{"compound": "NiFe2(PO4)2", "space_group": "P21, monoclinic", "method": "r2SCAN+U", "m*_DOS (electrons) [m₀]": 14, "300 K effective density of conduction-band states NC [cm^-3]": 1.3e+21, "energy difference from the first conduction band to the next with the same spin [eV]": 0.17, "density of states effective mass of holes [m₀]": 33, "effective valence band density of states (300 K) [cm^-3]": 4.7e+21, "energy offset ΔE to the next same-spin valence band [eV]": 0.25}
{"compound": "MnSc2Se4", "space_group": "C2/m, monoclinic", "method": "r²SCAN", "C46 [GPa]": -0.1}
{"compound": "Sr2Pt6AlP", "space_group": "R-3m, rhombohedral", "method": "r²SCAN", "density of states at the Fermi level [per eV per atom]": 0.35}
{"compound": "LaCuSn3", "space_group": "Cmmm, orthorhombic", "method": "r²SCAN", "spectral width of the hyperbolic regime [eV]": 0.00, "mean imaginary part of the interband dielectric function from 800 to 2500 nm": 40}